We ran r2SCAN meta-GGA on BaHfSi₃O₉ [P6̄c2] and found that its electrons per atom (filled shells, O 2p) is 5.2 and its band centre from the valence band top (filled shells, O 2p) is -2.50 eV.
We ran r2SCAN meta-GGA on PaSiO₄F [C2/m] and found that its electrons per atom (filled shells, Pa 6d) is 1.5, its band centre from the valence band top (filled shells, Pa 6d) is -3.66 eV, its electrons per atom (filled shells, Pa 5f) is 1.4, its band centre from the valence band top (filled shells, Pa 5f) is -2.38 eV, its electrons per atom (filled shells, Si 3p) is 0.8 and its band centre from the valence band top (filled shells, Si 3p) is -3.89 eV.
When Pt₁₂ZnSb₃ [P4/mmm] is calculated with r2SCAN meta-GGA, the electrons per atom (filled shells, Pt 5d) is 9.1, the band centre from the Fermi level (filled shells, Pt 5d) is -3.66 eV, the electrons per atom (filled shells, Zn 3d) is 10, the band centre from the Fermi level (filled shells, Zn 3d) is -7.45 eV, the electrons per atom (filled shells, Sb 5s) is 1.7 and the band centre from the Fermi level (filled shells, Sb 5s) is -10.64 eV.
We ran r²SCAN+rVV10 on RbTl₂PaCl₈ [P2/m] and found that its electrons per atom (filled shells, Pa 5f) is 1.6, its band centre from the valence band top (filled shells, Pa 5f) is -2.48 eV, its electrons per atom (filled shells, Cl 3p) is 5.3 and its band centre from the valence band top (filled shells, Cl 3p) is -2.38 eV.
When Cr₄RhIr₃ [Pmma] is calculated with r2SCAN meta-GGA, the electrons per atom (filled shells, Cr 3d) is 5.0, the band centre from the Fermi level (filled shells, Cr 3d) is -2.09 eV, the electrons per atom (filled shells, Rh 4d) is 8.3, the band centre from the Fermi level (filled shells, Rh 4d) is -2.96 eV, the electrons per atom (filled shells, Ir 5d) is 7.9 and the band centre from the Fermi level (filled shells, Ir 5d) is -3.30 eV.
We ran r2SCAN meta-GGA on Ba2CaSn6 [P-3m1] and found that its electrons per atom (filled shells, Ba 5p) is 6.0, its band centre from the Fermi level (filled shells, Ba 5p) is -14.36 eV, its electrons per atom (filled shells, Sn 5s) is 1.6, its band centre from the Fermi level (filled shells, Sn 5s) is -7.29 eV, its electrons per atom (filled shells, Sn 5p) is 3.0 and its band centre from the Fermi level (filled shells, Sn 5p) is -2.66 eV.
We ran r2SCAN meta-GGA on K4CaUSi4O14 [P-4n2] and found that its electrons per atom (filled shells, Si 3p) is 0.9, its band centre from the valence band top (filled shells, Si 3p) is -4.15 eV, its electrons per atom (filled shells, O 2p) is 5.0 and its band centre from the valence band top (filled shells, O 2p) is -2.25 eV.
We ran r²SCAN+U on Ba2Cr2Ti4O13 [C2/m] and found that its electrons per atom (filled shells, Ba 5p) is 5.9, its band centre from the valence band top (filled shells, Ba 5p) is -11.11 eV, its electrons per atom (filled shells, Cr 3d) is 4.1, its band centre from the valence band top (filled shells, Cr 3d) is -2.20 eV, its electrons per atom (filled shells, Ti 3d) is 2.0 and its band centre from the valence band top (filled shells, Ti 3d) is -3.74 eV.
We ran r2SCAN meta-GGA on LaAuAl₄Ge₂ [R3̄m] and found that its electrons per atom (filled shells, La 5d) is 2.1, its band centre from the Fermi level (filled shells, La 5d) is -2.85 eV, its electrons per atom (filled shells, La 4f) is 0.2, its band centre from the Fermi level (filled shells, La 4f) is -1.93 eV, its electrons per atom (filled shells, Au 5d) is 9.5 and its band centre from the Fermi level (filled shells, Au 5d) is -6.80 eV.
When BaSrAg [I4mm] is calculated with r2SCAN meta-GGA, the electrons per atom (filled shells, Ba 5p) is 6.0, the band centre from the Fermi level (filled shells, Ba 5p) is -14.50 eV, the electrons per atom (filled shells, Ag 4d) is 9.9 and the band centre from the Fermi level (filled shells, Ag 4d) is -4.85 eV.
We ran r2SCAN meta-GGA on Sc₉ZrIn₂ [P4/mmm] and found that its electrons per atom (filled shells, Sc 3d) is 1.8, its band centre from the Fermi level (filled shells, Sc 3d) is -1.00 eV, its electrons per atom (filled shells, Zr 4d) is 3.4, its band centre from the Fermi level (filled shells, Zr 4d) is -0.93 eV, its electrons per atom (filled shells, In 5s) is 1.3 and its band centre from the Fermi level (filled shells, In 5s) is -5.84 eV.
When Pd₅Al₆ [Immm] is calculated with r2SCAN meta-GGA, the electrons per atom (filled shells, Pd 4d) is 9.3, the band centre from the Fermi level (filled shells, Pd 4d) is -4.24 eV, the electrons per atom (filled shells, Al 3p) is 2.1 and the band centre from the Fermi level (filled shells, Al 3p) is -4.09 eV.
We ran r²SCAN+rVV10 on C₁₅H₁₉IN₂O₄S₂ [P1] and found that its electrons per atom (filled shells, C 2p) is 2.8, its band centre from the valence band top (filled shells, C 2p) is -5.46 eV, its electrons per atom (filled shells, H 1s) is 0.6, its band centre from the valence band top (filled shells, H 1s) is -5.98 eV, its electrons per atom (filled shells, O 2p) is 4.6 and its band centre from the valence band top (filled shells, O 2p) is -4.28 eV.
When C₁₆H₁₅NO₃S [P1̄] is calculated with r²SCAN+rVV10, the electrons per atom (filled shells, C 2p) is 2.8, the band centre from the valence band top (filled shells, C 2p) is -5.00 eV, the electrons per atom (filled shells, H 1s) is 0.7, the band centre from the valence band top (filled shells, H 1s) is -5.83 eV, the electrons per atom (filled shells, O 2p) is 4.8 and the band centre from the valence band top (filled shells, O 2p) is -4.30 eV.
When Ni₁₂Pt₃Cu [P4/mmm] is calculated with r2SCAN meta-GGA, the electrons per atom (filled shells, Ni 3d) is 8.8, the band centre from the Fermi level (filled shells, Ni 3d) is -2.16 eV, the electrons per atom (filled shells, Pt 5d) is 9.0, the band centre from the Fermi level (filled shells, Pt 5d) is -4.05 eV, the electrons per atom (filled shells, Cu 3d) is 9.7 and the band centre from the Fermi level (filled shells, Cu 3d) is -2.99 eV.
When KTi4Cl11 [P1] is calculated with r²SCAN+U, the electrons per atom (filled shells, K 3p) is 6.0, the band centre from the valence band top (filled shells, K 3p) is -14.46 eV, the electrons per atom (filled shells, Ti 3d) is 2.5, the band centre from the valence band top (filled shells, Ti 3d) is -2.57 eV, the electrons per atom (filled shells, Cl 3p) is 5.5 and the band centre from the valence band top (filled shells, Cl 3p) is -4.31 eV.
We ran r2SCAN meta-GGA on Zr₁₂ZnIn₃ [P4/mmm] and found that its electrons per atom (filled shells, Zr 4d) is 3.1, its band centre from the Fermi level (filled shells, Zr 4d) is -1.38 eV, its electrons per atom (filled shells, Zn 3d) is 9.9, its band centre from the Fermi level (filled shells, Zn 3d) is -6.76 eV, its electrons per atom (filled shells, In 5s) is 1.1 and its band centre from the Fermi level (filled shells, In 5s) is -6.28 eV.
We ran r2SCAN meta-GGA on Tl₂Al₂O(PO₄)₂ [P1̄] and found that its electrons per atom (filled shells, Tl 6s) is 1.9, its band centre from the valence band top (filled shells, Tl 6s) is -2.37 eV, its electrons per atom (filled shells, Tl 6p) is 0.5, its band centre from the valence band top (filled shells, Tl 6p) is -2.55 eV, its electrons per atom (filled shells, Al 3p) is 0.7 and its band centre from the valence band top (filled shells, Al 3p) is -4.39 eV.
When Zr₂CuAl₃ [P6/mmm] is calculated with r2SCAN meta-GGA, the electrons per atom (filled shells, Zr 4d) is 3.2, the band centre from the Fermi level (filled shells, Zr 4d) is -2.02 eV, the electrons per atom (filled shells, Cu 3d) is 9.7, the band centre from the Fermi level (filled shells, Cu 3d) is -3.33 eV, the electrons per atom (filled shells, Al 3p) is 2.3 and the band centre from the Fermi level (filled shells, Al 3p) is -3.01 eV.
When Cs₃Sr₂USe₆ [C2/m] is calculated with r²SCAN+rVV10, the electrons per atom (filled shells, Cs 5p) is 6.0, the band centre from the valence band top (filled shells, Cs 5p) is -8.13 eV, the electrons per atom (filled shells, U 6d) is 2.6, the electrons per atom (filled shells, U 5f) is 2.8, the band centre from the valence band top (filled shells, U 5f) is -0.53 eV and the electrons per atom (filled shells, Se 4p) is 5.0.
We ran r2SCAN meta-GGA on Cs3NpO4(OH)2·3H2O [C2/c] and found that its electrons per atom (filled shells, Cs 5p) is 5.9, its band centre from the valence band top (filled shells, Cs 5p) is -6.54 eV, its electrons per atom (filled shells, Np 6d) is 1.8, its band centre from the valence band top (filled shells, Np 6d) is -2.90 eV, its electrons per atom (filled shells, Np 5f) is 3.6 and its band centre from the valence band top (filled shells, Np 5f) is -1.50 eV.
When Pd₆Al₅ [Immm] is calculated with r2SCAN meta-GGA, the electrons per atom (filled shells, Pd 4d) is 9.4, the band centre from the Fermi level (filled shells, Pd 4d) is -3.89 eV, the electrons per atom (filled shells, Al 3p) is 2.2 and the band centre from the Fermi level (filled shells, Al 3p) is -4.20 eV.
We ran r2SCAN meta-GGA on Sr₂Zn₃Al [Cm] and found that its electrons per atom (filled shells, Zn 3d) is 10, its band centre from the Fermi level (filled shells, Zn 3d) is -7.25 eV, its electrons per atom (filled shells, Al 3p) is 3.5 and its band centre from the Fermi level (filled shells, Al 3p) is -1.73 eV.
When CaPbBr4 [C2/m] is calculated with r²SCAN+rVV10, the electrons per atom (filled shells, Pb 6s) is 2.0, the band centre from the valence band top (filled shells, Pb 6s) is -6.41 eV, the electrons per atom (filled shells, Pb 6p) is 1.4, the electrons per atom (filled shells, Br 4p) is 5.5 and the band centre from the valence band top (filled shells, Br 4p) is -1.76 eV.